DFT results

Compound & System & Method & Remark & Result \\
\hline
amorphous In-Zn mixed oxide with a molar In-to-Zn ratio of 2:1 & O atom (bonded to 3 In and 1 Zn at 2.01 to 2.23 Å), defect-free, quenched sample 2 & LAK on r2SCAN geometries & such values missed their lab check; a learned potential made the glass & C_Q(¹⁷O) -2.04 MHz \\
ZrO2, tetragonal, S.G. P42/nmc, cation sites 6.25% Sc and 6.25% V & stress-free, one quasi-random Zr28Sc2V2O64 cell & HSE06 & not checked against measurements; the tetragonal cell is distorted, and is tetragonal only on average & min(apc, bpc, cpc) 5.071 Å; intermediate-length cell edge in the pseudocubic setting 5.092 Å; pseudocubic long-axis length 5.200 Å \\
amorphous Ga-Zn mixed oxide with a molar Ga-to-Zn ratio of 1:5 & O atom (neighbours Zn at 1.83 Å (which has 3 O), Zn at 1.89 Å (4 O), Zn at 1.94 Å (4 O), Zn at 2.25 Å (5 O); 2.66 Å from the defect) at interstitial H (charge 0; as H on metal; nearest metals Zn at 1.7 Å, Zn at 1.8 Å, Zn at 3.0 Å, Zn at 3.1 Å and Zn at 3.3 Å) & r²SCAN & a learned potential made the glass; this form is never the stable one in HSE06 & Fermi contact coupling A_iso of ¹⁷O -19.9 MHz; ¹⁷O hyperfine coupling Axx (smallest-magnitude principal value) 4.7 MHz; ¹⁷O hyperfine coupling Ayy (intermediate-magnitude principal value) 5.0 MHz; largest-magnitude ¹⁷O A-tensor principal component -69.4 MHz \\
rutile TiO2/SnO2 (110) superlattice & 2 and 2 cation planes in turn, stress-free, space group P-1, the ideal rutile cell's axes a ≤ b & PBEsol on r2SCAN+rVV10 geometries & not checked against measurements & average Born effective charge of Ti along the a axis 4.96 e; bb component of the Born effective charge tensor averaged over Ti sites 4.80 e; average Born effective charge of Ti along the c axis 7.06 e; average Born effective charge of Sn along the a axis 4.60 e; bb component of the Born effective charge tensor averaged over Sn sites 4.64 e; average Born effective charge of Sn along the c axis 4.41 e \\